{"formula": "baddeleyite (ZrO₂)", "case": "pair made of Si on the Zr site and N on the O site, charge 0, spin 1/2, on the O site with 4 Zr at a mean 2.21 Å, about C1 symmetry, nucleus: O with 3 Zr at 2.05 to 2.15 Å, 3.24 Å from the atom with the most spin", "xc": "r²SCAN on HSE06 geometries", "remark": "this charge is never the stable one", "quadrupole coupling eQVzz/h of ¹⁷O [MHz]": -0.57, "net spin on the atom (in its Voronoi cell) [electrons]": 0.012}
{"formula": "fluorinated MgO(111), with 13.1 bridging F per nm²", "case": "recoil ejection of MgF3 from the surface, kick along the outward normal to the group MgF3 as a whole with ligands that it shared with its neighbours, which has 3 Mg-O and 6 F-Mg bonds to the surface and whose Mg lies 0.96 Å below the highest atom, 0.91 nm² cell at 0 K", "xc": "r²SCAN+rVV10 on r²SCAN geometries", "remark": "not checked against measurements", "frozen-atom removal energy (to take neutral MgF3 far away with every atom frozen) [eV]": 15.35}
{"formula": "the aqueous cleavage of the Si-O bond of Si(OH)F2-OH by water (helped by H3PO4)", "case": "3 further explicit waters, etchant at 1 mol/L, associative path", "xc": "ωB97M-V/SMD//B3LYP-D4", "remark": "this method missed its lab check", "electronic energy of the product complex relative to the separated reactants [kJ/mol]": -45.1}
{"formula": "hexagonal La₂O₃", "sg": "P3̄m1", "case": "pair made of N on the O site and Hf on the La site, charge -2, on the O site with 4 La at 2.37 to 2.45 Å, atom: N with 1 Hf at 2.02 Å and 4 La at 2.44 to 3.28 Å, part of the defect", "xc": "r²SCAN ΔSCF", "remark": "such values missed their lab check", "core-level N 1s binding-energy shift (relative to N on O's site at charge -1) [eV]": 0.14, "initial-state part of the N 1s shift (relative to N on O's site at charge -1) [eV]": 0.16, "final-state (screening) part of the N 1s shift (relative to N on O's site at charge -1) [eV]": -0.02}
{"formula": "O vacancy with added F near the interface of orthorhombic Hf₀.₅Zr₀.₅O₂(100) on amorphous SiO₂", "case": "5.7 Å into the amorphous SiO2 from interface 1", "xc": "r²SCAN", "remark": "one site in one model; the same calculation in HSE06 missed its lab check", "transition level above valence band of orthorhombic Hf0.5Zr0.5O2 (+1/0) [eV]": 3.08}
{"formula": "In-Ga-O in the amorphous phase (In:Ga at. ratio 1:2)", "case": "Ga atom (bonded to 4 O; 3.13 Å from the defect) at an O vacancy (charge 0; the missing O was bonded to 3 Ga; nearest metals Ga at 1.6 Å, Ga at 1.7 Å, Ga at 2.3 Å, Ga at 2.9 Å and Ga at 3.1 Å)", "xc": "r²SCAN", "remark": "not checked against measurements; a learned potential made the glass; with the core hole its sign may differ", "initial-state Ga 1s binding-energy shift (relative to its element's mean in the defect-free film) [eV]": 0.08, "initial-state Ga 1s binding-energy shift (relative to the same atom without the defect) [eV]": -0.02}
{"formula": "amorphous indium gallium zinc oxide with an atomic ratio of In:Ga:Zn = 2:3:1", "case": "O atom (neighbours Ga at 1.86 Å (which has 4 O), In at 2.08 Å (5 O), In at 2.09 Å (6 O)), defect-free, quenched sample 5", "xc": "HSE06 ΔSCF on r²SCAN geometries", "remark": "not checked against measurements; a learned potential made the glass", "core-level O 1s binding-energy shift (relative to its element's mean in the defect-free film) [eV]": -0.18}
{"formula": "an O vacancy with added 2 H near the interface of amorphous HfO2 on amorphous SiO2", "case": "2.0 Å into the amorphous HfO2 from interface 1", "xc": "HSE06", "remark": "one site in one model; the passivant doesn't stay bonded at the defect; the defect moves or rebonds away from this site; this method missed its lab check", "isotropic Hf-177 hyperfine coupling of the atom with the most spin (charge state +3) [MHz]": 48.2}
{"formula": "extra Ag atom at an interstitial site near the amorphous HfO₂/amorphous InGaZn₄O₇ interface", "case": "3.7 Å into the amorphous InGaZn4O7 from interface 2, bonded to 4 O at charge +5, bonded to 3 O + 3 Zn at charge +1", "xc": "HSE06", "remark": "one site in one model; includes a wider rearrangement of the stack; involves a charge at which the stack's own anions bond to each other; the defect moves or rebonds away from this site; its depth differs with its charge; includes rebonding", "mass-weighted displacement ΔQ between the charge states (+3/+1) [amu^½ Å]": 40.4}
{"formula": "the reaction Rh(Me-amd)(CO)2* → Rh(CH3NC(CH3)NCH2)(CO)2* + H* on Rh(111) precovered with 5.1 C2H5 per nm²", "case": "1.57 nm² cell, Me-amd: N,N'-dimethylacetamidinate", "xc": "harmonic transition-state theory on RPBE//rev-vdW-DF2", "remark": "any barrier to entering the layer is left out; may be too fast, as any rise to the separated fragments isn't counted", "log10 of the reaction probability per collision from the gas (300 °C, if the layer doesn't block it)": -36.2}
{"formula": "c-In₂O₃", "case": "pair made of a missing In atom and F on the O site, on the In site with 6 O neighbours at a mean 2.19 Å, net spin 2 μB at charge +2 and 1 μB at charge +1", "xc": "r²SCAN", "remark": "the same atoms are lower as another defect; one charge would lose its carrier to a band; such energies were too low in their lab check", "vertical emission energy if radiative (electron capture at charge +2) [eV]": 1.01}
{"formula": "V₂N", "sg": "P3̄1m", "case": "Znᵢ diffusion", "xc": "r²SCAN", "remark": "not checked against measurements", "migration barrier (within the (001) plane) [eV]": 1.43, "migration barrier (in all three dimensions) [eV]": 2.60, "solution energy at the highest saddle (against bulk Zn) [eV]": 6.65}
{"formula": "the gas-phase dissociation Mn(SiH3)(CO)4⁻ → Mn(CO)4 + SiH3⁻", "xc": "ωB97M-V//ωB97X-D3(BJ)", "remark": "not checked against measurements; far from the other functionals; a ground state's spin is unsure", "dissociation energy at 0 K [eV]": 3.56}
{"formula": "amorphous In-Zn oxide (In:Zn = 1:5)", "case": "O atom (bonded to 4 Zn; 3.70 Å from the defect) at an O vacancy with one H 2.3 Å away (charge -1; as H on metal; the missing O was bonded to 1 In and 4 Zn; the metals nearest to the vacant site are Zn at 1.5 Å, Zn at 1.7 Å, Zn at 2.0 Å, Zn at 2.4 Å and In at 2.4 Å)", "xc": "LAK on r²SCAN geometries", "remark": "such values missed their lab check; a learned potential made the glass; it may ionize in a larger cell; metals trap two of the electrons, and in HSE06 such forms are almost never as stable as charge +1; the sign means little, as η is near 1", "quadrupole coupling C_Q of ¹⁷O [MHz]": 1.75}
{"formula": "ordered Hf₀.₅Zr₀.₅O₂", "sg": "Pc", "case": "pair made of W on the Hf site and Mg on the Hf site, polar orthorhombic phase, Hf and Zr in alternate (001) planes, charge -1, spin 1/2, about C1 symmetry, nucleus: O with 2 Zr at 2.13 to 2.22 Å, 1 W at 2.15 Å and 1 Mg at 2.16 Å, 2.15 Å from the atom with the most spin", "xc": "r²SCAN on HSE06 geometries", "net spin on the atom (in its Voronoi cell) [electrons]": 0.033}
{"formula": "alpha-Al₂O₃", "sg": "R3̄c", "case": "pair made of La on the Al site and Ge on the Al site, charge 0, spin 1/2, about C1 symmetry, nucleus: Al with 6 O at 1.80 to 2.01 Å, 3.03 Å from the atom with the most spin", "xc": "DD-PBE0 on HSE06 geometries", "remark": "this charge is never the stable one", "quadrupole coupling eQVzz/h of ²⁷Al [MHz]": 5.81, "net spin on the atom (in its Voronoi cell) [electrons]": -0.001}